r²SCAN on r²SCAN+rVV10 geometries predicts that a free-standing (110) film of 8 cation layers cut from monoclinic (P21/c) Hf0.5Zr0.5O2 (Hf and Zr in alternate planes, with 3 × (O replaced by NH) on each face per 38 Å² cell) (remark: not checked against measurements) has a specific surface energy (mean of both faces, relative to the crystal and free NH3 and H2O at 0 K) of 3.0 J m-2, an excess energy over the bulk monoclinic (P21/c) polymorph and free NH3 and H2O molecules at 0 K of 897.3 meV per cation, an energy of the parent bulk crystal relative to the bulk monoclinic (P21/c) phase of 0.3 meV per cation and a ΔE_rxn of the bare slab with NH3, evolving H2O, per O exchanged for NH (negative if exothermic) of 1.140 eV.
one-shot HSE06 on r²SCAN+rVV10 orbitals and geometries gives a free-standing (101) film of 8 cation layers cut from polar orthorhombic (Pca21) HfO2 (polar axis c, at -1.5% biaxial strain, with 1 × (OH⁻ added on the positive face and H⁺ added on the negative face) per 35 Å² cell) (remark: not checked against measurements) a specific surface energy (mean of both faces, relative to the equally strained crystal and free H2O at 0 K) of 1.2 J m-2, an energy relative to the bulk monoclinic (P21/c) phase without strain and free H2O at 0 K of 425.1 meV per cation and a relative energy of the identically strained bulk counterpart (unstrained monoclinic P21/c bulk taken as zero) of 94.5 meV per cation.
LDA on r²SCAN+rVV10 geometries predicts that a free-standing (112) film of 8 cation layers cut from tetragonal (P42/nmc) ZrO2 (indexed on a 3.6 × 3.6 × 5.2 Å cell, at +1.5% biaxial strain, bare) (remark: not checked against measurements; it may have no barrier to the lower form; only metastable) has a specific surface energy (mean of both faces, relative to the equally strained crystal) of 1.8 J m-2, an energy relative to the unstrained bulk monoclinic (P21/c) phase of 627.3 meV per cation and a magnitude of the vacuum-level step across the film of 0.00 eV.